Simulation summary

The (101) surface of MgSc4Zr [P4/mmm] (12.4 Å film) was studied in rVV10 (remark: doubtful: it includes the strain energy of another functional's geometry), where its specific surface energy equals 1.44 J m-2.
a (100)-oriented NiSc3C4 surface [Immm, no. 71] (thickness t = 5.1 Å) was studied in PBEsol, where its specific surface energy equals 2.39 J m-2.